Calculated properties

transition-state theory on rev-vdW-DF2//r2SCAN+rVV10 (no better than guessing on published processes) gives the initial uptake of bis(cyclopentadienyl)ruthenium after the inhibitor (dimethylamino)trimethylsilane (100 Pa; a full layer wherever it stays) on bare Ru(0001) versus amorphous SiO2 with 4.1 OH per nm² (precursor at 10 Pa) (remark: this method missed its lab check on sticking probabilities; first steps on ideal surfaces, not a film's selectivity; one patch of a glass that a learned potential made; the slab has a lower form; this approach missed its lab check on selectivity; uptake on Ru(0001) may be too high; uptake on SiO2 may be too high) a lg of the substrate-to-substrate uptake rate ratio, Ru(0001) divided by SiO2, T = 150 °C of 44.9 and a lg of the substrate-to-substrate uptake rate ratio, Ru(0001) divided by SiO2, T = 250 °C of 36.4.